Computed values

- NaFeH3 [P63/mmc], spins parallel: r2SCAN+SOC near-Fermi-level density of states (DOS, window half-width ≈ 0.4 eV) 0.328 states/eV per atom, largest local magnetic moment (spin contribution) 2.074 Bohr magnetons, magnitude of the largest atomic orbital magnetic moment 0.105 Bohr magnetons
- Ba<sub>2</sub>CoPO<sub>6</sub> [Fm-3m, cubic], alternating spin-up and spin-down (001) planes: DFT (LDA) near-Fermi-level density of states (DOS, window half-width ≈ 0.4 eV) 0.408 states/eV per atom, largest local magnetic moment (spin contribution) 2.633 Bohr magnetons
- ZrMoSi<sub>2</sub>C<sub>4</sub> [P3m1, trigonal], P3m1 site ordering, fraction of unlike pairs = 20%: DFT-PBEsol (remark: doubtful: the average over energy may be far from the value at the Fermi level itself, and can even change the other way) near-Fermi-level density of states (DOS, window half-width ≈ 0.4 eV) 0.351 states/eV per atom
- Pt<sub>3</sub>Ni<sub>4</sub>Ge<sub>4</sub> [P3m1, trigonal], +2.4% [0001] uniaxial strain: SOGGA near-Fermi-level density of states (DOS, window half-width ≈ 0.4 eV) 0.440 states/eV per atom
- Pt6Pd5Si [Cmmm]: DFT (r2SCAN) near-Fermi-level density of states (DOS, window half-width ≈ 0.4 eV) 1.040 states/eV per atom
- Ir<sub>5</sub>Ni<sub>2</sub>Si<sub>2</sub>Ge<sub>2</sub> [P3m1, trigonal], in the unit cell of Co<sub>5</sub>Ni<sub>2</sub>Si<sub>2</sub>Ge<sub>2</sub>: DFT (r2SCAN) near-Fermi-level density of states (DOS, window half-width ≈ 0.4 eV) 0.524 states/eV per atom
- Zr2Pt2S3Se5 [Pm]: rev-vdW-DF2 near-Fermi-level density of states (DOS, window half-width ≈ 0.4 eV) 0.146 states/eV per atom
- Y<sub>3</sub>MnAl<sub>3</sub>SiGe [P-6, hexagonal], alternating spin-up and spin-down (0001) planes: DFT-PBEsol near-Fermi-level density of states (DOS, window half-width ≈ 0.4 eV) 0.446 states/eV per atom, largest local magnetic moment (spin contribution) 2.446 Bohr magnetons, total energy relative to the ferromagnetically initialized calculation -73.20 meV per Mn atom
- Pt<sub>2</sub>Ag<sub>5</sub>Au<sub>5</sub> [Pmmm, orthorhombic], +2% [010] uniaxial strain: MS-B86bl near-Fermi-level density of states (DOS, window half-width ≈ 0.4 eV) 0.387 states/eV per atom
- Cs<sub>2</sub>MoI<sub>3</sub>Br<sub>3</sub> [P-3m1, trigonal]: rev-vdW-DF2 near-Fermi-level density of states (DOS, window half-width ≈ 0.4 eV) 0.450 states/eV per atom, spin polarisation in the vicinity of the Fermi level 88.67 %, largest local magnetic moment (spin contribution) 1.811 Bohr magnetons
- B<sub>5</sub>Al<sub>3</sub>PSb<sub>7</sub> [Pmm2, orthorhombic], -0.8% [100] uniaxial strain: DFT-PBEsol near-Fermi-level density of states (DOS, window half-width ≈ 0.4 eV) 0.112 states/eV per atom, E<sub>strain</sub> 0.374 meV/atom, uniaxial normal stress (compression negative) -0.660 GPa
- Sc<sub>3</sub>Hf<sub>2</sub>TaIr<sub>6</sub> [Cmmm, orthorhombic]: DFT-PBEsol near-Fermi-level density of states (DOS, window half-width ≈ 0.4 eV) 0.631 states/eV per atom, VRH shear modulus G 78.63 GPa, polycrystalline Young's modulus (Hill) 207.7 GPa, Poisson's ratio (Voigt–Reuss–Hill average) 0.321, longitudinal acoustic velocity (polycrystalline average) 4.406 km s⁻¹, shear sound speed (polycrystalline) 2.264 km s⁻¹
- Cr<sub>4</sub>ZrSe<sub>8</sub> [P-3m1, trigonal]: DFT-PBEsol near-Fermi-level density of states (DOS, window half-width ≈ 0.4 eV) 0.430 states/eV per atom, spin polarisation in the vicinity of the Fermi level 53.41 %, largest local magnetic moment (spin contribution) 2.594 Bohr magnetons
- MnSnGe [I4mm, tetragonal], up-up-down-down magnetic structure: DFT (LDA) near-Fermi-level density of states (DOS, window half-width ≈ 0.4 eV) 0.791 states/eV per atom, largest local magnetic moment (spin contribution) 1.203 Bohr magnetons
- TaSn<sub>3</sub>S<sub>5</sub>Te<sub>3</sub> [P3m1, trigonal]: SCAN+rVV10 near-Fermi-level density of states (DOS, window half-width ≈ 0.4 eV) 0.536 states/eV per atom
- AuNi<sub>4</sub>Cu<sub>4</sub>In<sub>3</sub> [P3m1, trigonal], P = 3 GPa: DFT (r2SCAN) near-Fermi-level density of states (DOS, window half-width ≈ 0.4 eV) 0.452 states/eV per atom
- Pt2PdFe9 [P4/mmm]: DFT-PBEsol near-Fermi-level density of states (DOS, window half-width ≈ 0.4 eV) 1.219 states/eV per atom, spin polarisation in the vicinity of the Fermi level -33.73 %, largest local magnetic moment (spin contribution) 2.637 Bohr magnetons
- Pd<sub>8</sub>Sn<sub>3</sub>Pb [Pm, monoclinic]: vdW-DF-C09 near-Fermi-level density of states (DOS, window half-width ≈ 0.4 eV) 0.376 states/eV per atom
- YSn3 [I4/mmm]: DFT (r2SCAN) near-Fermi-level density of states (DOS, window half-width ≈ 0.4 eV) 0.433 states/eV per atom
- Hf<sub>3</sub>GaC<sub>2</sub> [P6<sub>3</sub>/mmc, hexagonal]: DFT-PBEsol near-Fermi-level density of states (DOS, window half-width ≈ 0.4 eV) 0.244 states/eV per atom
- InSbSe<sub>4</sub> [P-1, triclinic]: DFT (LDA) near-Fermi-level density of states (DOS, window half-width ≈ 0.4 eV) 0.407 states/eV per atom
- Al<sub>9</sub>In<sub>3</sub>N<sub>2</sub> [P-3m1, trigonal]: DFT (r2SCAN) near-Fermi-level density of states (DOS, window half-width ≈ 0.4 eV) 0.323 states/eV per atom
- W<sub>2</sub>MnPtNi<sub>2</sub> [P4mm, tetragonal], ε<sub>biax</sub> = -0.8% in the (100) plane: hybrid DFT (HSE06) near-Fermi-level density of states (DOS, window half-width ≈ 0.4 eV) 0.514 states/eV per atom, largest local magnetic moment (spin contribution) 3.925 Bohr magnetons
- Nb3VAu2 [P1]: MS-B86bl near-Fermi-level density of states (DOS, window half-width ≈ 0.4 eV) 0.710 states/eV per atom